Relaxed structures from a DFT study of interstitial Ge at the Lomer edge dislocation in Ge (Fd-3m)

They can include metastable forms and reference structures, such as a clean host or a free molecule. Learned potentials proposed many of the starting structures, and made any amorphous part.

The defect in the dipole's cell (Ge561, charge +2), relaxed in r2SCAN:
561
Lattice="19.962 -20.1924 -2.0262 19.9653 20.1924 1.9898 0 0 16.0607" pbc="T T T"
Ge 33.508 -0.489 -0.057
Ge 20.071 -18.026 -0.023
Ge 22.17 -16.585 -0.025
Ge 18.205 -16.523 -0.025
Ge 20.504 -12.261 -0.023
Ge 24.502 -12.27 -0.022
Ge 16.598 -12.207 -0.022
Ge 12.659 -12.09 -0.019
Ge 14.667 -10.77 -0.019
Ge 18.568 -10.79 -0.021
Ge 22.505 -10.812 -0.022
Ge 26.562 -10.848 -0.016
Ge 8.635 -6.785 -0.007
Ge 12.628 -6.784 -0.014
Ge 16.503 -6.617 -0.017
Ge 20.37 -6.493 -0.019
Ge 24.384 -6.464 -0.009
Ge 28.479 -6.359 0.027
Ge 32.647 -6.287 -0.037
Ge 10.633 -5.487 -0.009
Ge 6.771 -5.277 -0.008
Ge 14.496 -5.275 -0.011
Ge 18.336 -5.055 -0.018
Ge 22.301 -5.029 -0.017
Ge 26.334 -4.966 -0.004
Ge 34.824 -4.927 -0.048
Ge 9.39 -1.322 -0.01
Ge 11.88 -1.322 -0.006
Ge 5.649 -0.825 -0.004
Ge 15.624 -0.824 -0.013
Ge 1.634 -0.739 -0.004
Ge 19.65 -0.743 -0.013
Ge 23.681 -0.685 -0.011
Ge 37.54 -0.672 -0.041
Ge 27.767 -0.56 -0.003
Ge 30.507 -4.858 0.069
Ge 33.004 -1.951 1.925
Ge 19.698 -19.437 1.981
Ge 22.348 -15.153 1.983
Ge 18.381 -15.112 1.978
Ge 20.414 -13.684 1.982
Ge 24.432 -13.735 1.986
Ge 16.527 -13.579 1.983
Ge 10.634 -9.436 1.995
Ge 14.657 -9.431 1.988
Ge 18.559 -9.399 1.988
Ge 22.493 -9.366 1.988
Ge 26.544 -9.364 2.006
Ge 30.599 -9.324 1.987
Ge 8.621 -8.116 2.001
Ge 12.652 -8.114 1.995
Ge 16.586 -7.985 1.991
Ge 20.482 -7.917 1.989
Ge 24.485 -7.923 1.997
Ge 28.542 -7.857 2.019
Ge 10.634 -4.185 1.998
Ge 6.863 -3.916 2
Ge 14.405 -3.914 1.995
Ge 18.149 -3.639 1.988
Ge 22.13 -3.594 1.989
Ge 26.238 -3.491 1.994
Ge 34.967 -3.48 1.967
Ge 30.592 -3.225 1.995
Ge 8.862 -2.61 1.997
Ge 12.406 -2.61 2.002
Ge 5.193 -2.223 2.002
Ge 16.079 -2.22 1.995
Ge 20.029 -2.15 1.994
Ge 24.046 -2.103 1.995
Ge 37.165 -2.096 1.961
Ge 28.212 -1.97 2
Ge 8.28 1.97 2.003
Ge 12.999 1.97 1.999
Ge 4.122 2.115 2.004
Ge 17.162 2.111 1.997
Ge 21.183 2.158 1.995
Ge 25.139 2.221 1.997
Ge 36.108 2.255 1.966
Ge 28.844 2.572 1.958
Ge 32.392 2.594 1.965
Ge 10.639 3.245 2.002
Ge 6.313 3.5 2.002
Ge 14.969 3.497 2.001
Ge 19.082 3.6 1.999
Ge 23.072 3.64 1.999
Ge 26.843 3.887 1.977
Ge 34.394 3.906 1.965
Ge 30.611 4.16 1.966
Ge 8.618 7.833 2.005
Ge 12.664 7.835 2.002
Ge 16.741 7.923 1.999
Ge 20.75 7.915 1.994
Ge 24.655 7.97 1.986
Ge 28.589 8.098 1.979
Ge 10.638 9.344 2.007
Ge 14.675 9.352 2.001
Ge 18.744 9.37 1.994
Ge 22.683 9.39 1.988
Ge 26.584 9.416 1.985
Ge 30.608 9.42 1.977
Ge 24.728 13.572 1.986
Ge 20.858 13.697 1.989
Ge 16.826 13.751 1.987
Ge 22.898 15.131 1.986
Ge 18.927 15.168 1.982
Ge 20.066 -18.029 3.986
Ge 22.167 -16.588 3.987
Ge 18.196 -16.532 3.976
Ge 20.507 -12.254 3.984
Ge 24.5 -12.275 3.998
Ge 16.594 -12.208 3.99
Ge 12.653 -12.095 3.994
Ge 26.56 -10.855 4.007
Ge 14.662 -10.773 3.995
Ge 18.566 -10.792 3.993
Ge 22.508 -10.811 3.992
Ge 8.636 -6.784 4.007
Ge 12.632 -6.782 4.001
Ge 16.512 -6.614 3.997
Ge 20.388 -6.488 3.993
Ge 24.42 -6.447 3.997
Ge 28.551 -6.3 4.002
Ge 32.659 -6.291 3.994
Ge 10.635 -5.487 4.006
Ge 6.771 -5.278 4.007
Ge 14.502 -5.275 4.004
Ge 18.349 -5.056 3.997
Ge 22.328 -5.028 3.997
Ge 26.39 -4.952 4.002
Ge 34.821 -4.944 3.977
Ge 30.606 -4.759 4.011
Ge 9.39 -1.321 4.005
Ge 11.881 -1.321 4.009
Ge 5.641 -0.826 4.01
Ge 15.632 -0.825 4.002
Ge 1.617 -0.743 4.009
Ge 19.665 -0.744 4
Ge 23.712 -0.687 4.001
Ge 37.509 -0.682 3.971
Ge 27.824 -0.553 4.006
Ge 33.407 -0.546 3.951
Ge 7.867 0.553 4.009
Ge 13.408 0.552 4.006
Ge 3.771 0.696 4.009
Ge 17.511 0.693 4.005
Ge 21.557 0.75 4.004
Ge 25.598 0.824 4.003
Ge 35.638 0.84 3.956
Ge 29.371 1.306 3.981
Ge 31.867 1.315 3.979
Ge 10.642 4.782 4.01
Ge 6.443 4.962 4.011
Ge 14.842 4.96 4.008
Ge 18.902 5.034 4.005
Ge 22.883 5.055 4.003
Ge 26.745 5.252 3.985
Ge 34.481 5.27 3.971
Ge 30.609 5.466 3.975
Ge 8.594 6.316 4.013
Ge 12.689 6.316 4.01
Ge 16.814 6.455 4.008
Ge 20.847 6.489 4.004
Ge 24.734 6.597 3.993
Ge 28.613 6.764 3.986
Ge 32.608 6.767 3.975
Ge 18.745 10.824 4
Ge 22.683 10.784 3.996
Ge 26.58 10.755 3.994
Ge 14.675 10.862 4.005
Ge 24.655 12.201 3.993
Ge 16.748 12.283 3.997
Ge 20.758 12.27 3.996
Ge 12.662 12.387 4.007
Ge 23.088 16.548 3.994
Ge 19.113 16.599 3.992
Ge 21.216 18.043 3.99
Ge 19.707 -19.433 5.995
Ge 22.349 -15.155 5.994
Ge 18.399 -15.092 5.965
Ge 20.424 -13.674 5.982
Ge 24.43 -13.742 5.998
Ge 16.53 -13.577 5.996
Ge 10.637 -9.437 6.009
Ge 14.661 -9.431 6.001
Ge 18.565 -9.398 6
Ge 22.504 -9.361 5.999
Ge 26.57 -9.336 6.005
Ge 30.607 -9.319 6.004
Ge 8.623 -8.116 6.015
Ge 12.655 -8.114 6.009
Ge 16.591 -7.985 6.004
Ge 20.491 -7.914 6.001
Ge 24.5 -7.911 6.004
Ge 28.58 -7.81 6.014
Ge 10.635 -4.185 6.013
Ge 6.863 -3.915 6.015
Ge 14.408 -3.914 6.01
Ge 18.156 -3.639 6.003
Ge 22.144 -3.593 6.003
Ge 26.264 -3.488 6.008
Ge 34.961 -3.485 5.986
Ge 30.616 -3.229 6.025
Ge 8.864 -2.61 6.012
Ge 12.409 -2.61 6.016
Ge 5.192 -2.223 6.017
Ge 16.084 -2.221 6.01
Ge 20.038 -2.151 6.008
Ge 24.064 -2.105 6.008
Ge 37.158 -2.1 5.979
Ge 28.24 -1.967 6.014
Ge 32.995 -1.955 5.973
Ge 8.28 1.97 6.016
Ge 13.002 1.969 6.013
Ge 4.12 2.114 6.017
Ge 17.166 2.111 6.01
Ge 21.19 2.156 6.008
Ge 25.151 2.219 6.008
Ge 36.09 2.244 5.956
Ge 28.844 2.594 5.99
Ge 32.395 2.605 5.986
Ge 10.64 3.244 6.016
Ge 6.312 3.498 6.016
Ge 14.971 3.496 6.016
Ge 19.086 3.599 6.014
Ge 23.079 3.637 6.011
Ge 26.841 3.898 5.999
Ge 34.395 3.913 5.98
Ge 30.615 4.172 5.989
Ge 8.622 7.835 6.02
Ge 12.666 7.837 6.017
Ge 16.741 7.925 6.013
Ge 20.751 7.916 6.009
Ge 24.657 7.966 6.002
Ge 28.59 8.092 5.996
Ge 10.643 9.349 6.022
Ge 14.676 9.356 6.014
Ge 18.744 9.372 6.009
Ge 22.685 9.388 6.004
Ge 26.586 9.412 6.001
Ge 30.606 9.418 5.992
Ge 24.727 13.573 6
Ge 16.829 13.747 6.006
Ge 20.856 13.698 6.004
Ge 22.894 15.131 6.001
Ge 18.921 15.164 6
Ge 20.086 -18.02 7.998
Ge 22.181 -16.584 8.002
Ge 18.251 -16.48 7.967
Ge 20.503 -12.263 8
Ge 24.501 -12.274 8.001
Ge 16.598 -12.208 8.004
Ge 12.659 -12.091 8.01
Ge 26.562 -10.852 8.002
Ge 14.667 -10.771 8.009
Ge 18.569 -10.792 8.006
Ge 22.504 -10.817 8.002
Ge 8.638 -6.785 8.022
Ge 12.633 -6.783 8.015
Ge 16.513 -6.615 8.011
Ge 20.389 -6.488 8.007
Ge 24.423 -6.445 8.01
Ge 28.564 -6.289 8.023
Ge 32.661 -6.287 8.012
Ge 10.636 -5.487 8.021
Ge 6.773 -5.278 8.022
Ge 14.503 -5.275 8.018
Ge 18.35 -5.057 8.011
Ge 22.33 -5.028 8.011
Ge 26.396 -4.951 8.017
Ge 34.826 -4.944 7.998
Ge 9.392 -1.321 8.02
Ge 11.883 -1.322 8.023
Ge 5.645 -0.826 8.024
Ge 15.633 -0.825 8.015
Ge 1.624 -0.742 8.022
Ge 19.667 -0.744 8.013
Ge 23.715 -0.686 8.012
Ge 37.522 -0.678 7.983
Ge 27.828 -0.552 8.02
Ge 33.441 -0.523 7.97
Ge 7.87 0.553 8.024
Ge 13.41 0.552 8.02
Ge 3.776 0.697 8.024
Ge 17.513 0.693 8.019
Ge 21.559 0.75 8.017
Ge 25.601 0.825 8.018
Ge 35.667 0.862 7.965
Ge 29.381 1.303 7.998
Ge 31.877 1.317 7.995
Ge 10.644 4.781 8.024
Ge 6.446 4.962 8.023
Ge 14.843 4.961 8.022
Ge 18.901 5.035 8.019
Ge 22.885 5.052 8.016
Ge 26.747 5.25 8.011
Ge 34.482 5.275 7.987
Ge 30.612 5.464 8.003
Ge 8.597 6.316 8.025
Ge 12.69 6.317 8.024
Ge 16.813 6.459 8.022
Ge 20.848 6.488 8.017
Ge 24.735 6.596 8.013
Ge 28.614 6.761 8.007
Ge 32.608 6.769 7.994
Ge 18.747 10.824 8.016
Ge 22.683 10.784 8.01
Ge 26.581 10.755 8.007
Ge 14.68 10.86 8.023
Ge 24.655 12.201 8.007
Ge 16.751 12.281 8.015
Ge 20.759 12.27 8.011
Ge 12.671 12.382 8.03
Ge 23.086 16.548 8.009
Ge 19.109 16.598 8.009
Ge 21.213 18.042 8.006
Ge 30.624 -4.741 8.061
Ge 36.176 2.322 9.914
Ge 19.748 -19.425 10.008
Ge 22.352 -15.151 10.012
Ge 18.39 -15.106 10.006
Ge 20.419 -13.681 10.01
Ge 24.434 -13.734 10.012
Ge 16.534 -13.575 10.013
Ge 10.636 -9.436 10.024
Ge 14.659 -9.432 10.016
Ge 18.56 -9.401 10.014
Ge 22.492 -9.37 10.009
Ge 26.548 -9.357 10.007
Ge 30.6 -9.32 10.021
Ge 8.622 -8.116 10.03
Ge 12.654 -8.114 10.024
Ge 16.587 -7.986 10.019
Ge 20.483 -7.918 10.013
Ge 24.484 -7.924 10.009
Ge 28.548 -7.845 10.004
Ge 10.636 -4.185 10.028
Ge 6.867 -3.916 10.03
Ge 14.407 -3.915 10.024
Ge 18.151 -3.64 10.016
Ge 22.134 -3.593 10.016
Ge 26.249 -3.485 10.021
Ge 34.997 -3.479 10.002
Ge 8.866 -2.61 10.027
Ge 12.409 -2.61 10.031
Ge 5.199 -2.221 10.033
Ge 16.081 -2.22 10.024
Ge 20.032 -2.15 10.022
Ge 24.051 -2.101 10.022
Ge 37.189 -2.089 9.997
Ge 28.225 -1.958 10.038
Ge 33.081 -1.9 10.008
Ge 8.285 1.97 10.031
Ge 13.002 1.97 10.027
Ge 4.132 2.117 10.03
Ge 17.165 2.112 10.024
Ge 21.187 2.157 10.021
Ge 25.147 2.216 10.025
Ge 28.855 2.569 10.02
Ge 32.406 2.599 10.008
Ge 10.642 3.245 10.03
Ge 6.319 3.5 10.03
Ge 14.971 3.497 10.029
Ge 19.084 3.6 10.027
Ge 23.078 3.637 10.026
Ge 26.85 3.884 10.021
Ge 34.409 3.913 9.993
Ge 30.621 4.16 10.017
Ge 8.622 7.835 10.033
Ge 12.665 7.837 10.032
Ge 16.739 7.927 10.03
Ge 20.751 7.914 10.023
Ge 24.655 7.97 10.017
Ge 28.59 8.097 10.01
Ge 10.642 9.35 10.037
Ge 14.673 9.359 10.034
Ge 18.745 9.369 10.024
Ge 22.683 9.389 10.018
Ge 26.584 9.415 10.015
Ge 30.608 9.419 10.008
Ge 24.729 13.572 10.014
Ge 16.833 13.747 10.023
Ge 20.859 13.697 10.019
Ge 22.897 15.131 10.016
Ge 18.925 15.164 10.017
Ge 30.629 -3.163 10.101
Ge 33.74 -0.363 11.914
Ge 35.835 0.993 11.92
Ge 20.084 -18.02 12.021
Ge 22.18 -16.582 12.02
Ge 18.224 -16.509 12.021
Ge 20.504 -12.262 12.021
Ge 24.502 -12.271 12.022
Ge 16.598 -12.209 12.023
Ge 12.66 -12.091 12.026
Ge 14.667 -10.77 12.026
Ge 18.569 -10.791 12.023
Ge 22.504 -10.813 12.021
Ge 26.562 -10.847 12.023
Ge 8.636 -6.785 12.037
Ge 12.629 -6.784 12.03
Ge 16.504 -6.617 12.025
Ge 20.371 -6.494 12.019
Ge 24.384 -6.464 12.014
Ge 28.463 -6.352 12.013
Ge 10.633 -5.487 12.036
Ge 6.772 -5.277 12.037
Ge 14.497 -5.275 12.033
Ge 18.336 -5.056 12.026
Ge 22.301 -5.029 12.025
Ge 26.327 -4.954 12.027
Ge 34.831 -4.943 12.008
Ge 9.394 -1.322 12.035
Ge 11.883 -1.323 12.038
Ge 5.658 -0.825 12.039
Ge 15.626 -0.824 12.03
Ge 1.655 -0.738 12.035
Ge 19.652 -0.742 12.026
Ge 23.689 -0.683 12.025
Ge 37.582 -0.66 11.99
Ge 7.877 0.555 12.039
Ge 13.406 0.553 12.035
Ge 3.794 0.701 12.038
Ge 17.505 0.695 12.033
Ge 21.545 0.752 12.03
Ge 25.585 0.823 12.035
Ge 29.394 1.267 12.038
Ge 31.931 1.287 12.028
Ge 10.643 4.781 12.039
Ge 6.446 4.962 12.039
Ge 14.842 4.96 12.037
Ge 18.902 5.033 12.034
Ge 22.885 5.053 12.031
Ge 26.746 5.254 12.021
Ge 34.491 5.274 12.002
Ge 30.615 5.475 12.014
Ge 8.595 6.316 12.04
Ge 12.689 6.316 12.039
Ge 16.814 6.456 12.037
Ge 20.848 6.488 12.033
Ge 24.734 6.598 12.026
Ge 28.614 6.766 12.019
Ge 32.616 6.771 12.008
Ge 18.748 10.82 12.03
Ge 22.683 10.784 12.025
Ge 26.58 10.756 12.022
Ge 14.672 10.867 12.044
Ge 24.655 12.202 12.022
Ge 16.752 12.276 12.028
Ge 20.759 12.269 12.025
Ge 23.095 16.548 12.024
Ge 19.127 16.599 12.024
Ge 21.228 18.045 12.021
Ge 32.631 -6.279 12.055
Ge 30.486 -4.832 12.051
Ge 27.794 -0.57 12.052
Ge 12.658 12.397 12.055
Ge 31.205 -1.883 12.847
Ge 33.44 -1.751 13.895
Ge 19.719 -19.429 14.027
Ge 22.351 -15.152 14.03
Ge 18.389 -15.107 14.031
Ge 20.418 -13.682 14.03
Ge 24.433 -13.734 14.03
Ge 16.533 -13.576 14.032
Ge 10.636 -9.436 14.04
Ge 14.659 -9.431 14.033
Ge 18.561 -9.399 14.032
Ge 22.494 -9.366 14.03
Ge 26.551 -9.349 14.034
Ge 30.594 -9.328 14.034
Ge 8.622 -8.116 14.045
Ge 12.654 -8.113 14.04
Ge 16.588 -7.984 14.036
Ge 20.483 -7.914 14.032
Ge 24.485 -7.915 14.033
Ge 28.555 -7.833 14.047
Ge 10.632 -4.186 14.043
Ge 6.871 -3.916 14.046
Ge 14.393 -3.917 14.04
Ge 18.114 -3.643 14.033
Ge 22.041 -3.605 14.033
Ge 26.006 -3.531 14.047
Ge 35.132 -3.486 13.998
Ge 8.866 -2.609 14.042
Ge 12.401 -2.611 14.047
Ge 5.209 -2.221 14.047
Ge 16.059 -2.219 14.04
Ge 19.979 -2.151 14.039
Ge 23.919 -2.107 14.039
Ge 37.262 -2.086 14.003
Ge 8.284 1.971 14.048
Ge 13 1.97 14.043
Ge 4.13 2.117 14.049
Ge 17.163 2.111 14.04
Ge 21.186 2.157 14.038
Ge 25.145 2.219 14.038
Ge 36.139 2.279 14.007
Ge 28.856 2.589 14.021
Ge 32.409 2.613 14.021
Ge 10.641 3.246 14.046
Ge 6.318 3.501 14.047
Ge 14.97 3.496 14.045
Ge 19.084 3.6 14.044
Ge 23.076 3.639 14.042
Ge 26.845 3.89 14.028
Ge 34.413 3.917 14.012
Ge 30.623 4.172 14.021
Ge 8.618 7.833 14.049
Ge 12.664 7.836 14.047
Ge 16.741 7.923 14.044
Ge 20.751 7.915 14.039
Ge 24.655 7.97 14.032
Ge 28.59 8.098 14.025
Ge 10.638 9.345 14.05
Ge 14.675 9.353 14.046
Ge 18.744 9.37 14.04
Ge 22.683 9.39 14.033
Ge 26.584 9.416 14.031
Ge 30.609 9.419 14.023
Ge 24.728 13.572 14.029
Ge 16.83 13.74 14.033
Ge 20.859 13.696 14.033
Ge 22.898 15.132 14.032
Ge 18.927 15.166 14.032
Ge 27.9 -2.041 14.068
Ge 29.988 -3.459 14.167
Ge 35.694 0.88 16.02
Ge 29.373 1.267 16.008
Ge 31.882 1.302 16.011
Ge 18.902 5.033 16.05
Ge 22.884 5.053 16.048
Ge 26.745 5.255 16.033
Ge 34.489 5.273 16.023
Ge 30.615 5.474 16.027
Ge 20.847 6.488 16.049
Ge 24.733 6.598 16.04
Ge 28.614 6.766 16.034
Ge 32.615 6.771 16.025
Ge 18.747 10.822 16.047
Ge 22.682 10.785 16.041
Ge 26.579 10.757 16.038
Ge 24.654 12.203 16.038
Ge 16.749 12.279 16.045
Ge 20.757 12.27 16.041
Ge 23.113 16.548 16.04
Ge 19.178 16.601 16.036
Ge 21.258 18.048 16.034
Ge 7.871 0.554 16.055
Ge 13.405 0.553 16.052
Ge 3.781 0.699 16.056
Ge 17.503 0.695 16.051
Ge 21.541 0.753 16.051
Ge 25.57 0.828 16.054
Ge 10.642 4.781 16.055
Ge 6.444 4.962 16.056
Ge 14.842 4.96 16.053
Ge 8.594 6.316 16.057
Ge 12.688 6.316 16.055
Ge 16.814 6.456 16.052
Ge 14.679 10.856 16.054
Ge 12.661 12.368 16.062
